Simulation summary

DFT-HSE06 gives Al4TeSeS2 (space group P3m1) a theoretical smallest direct gap of 1.931 eV.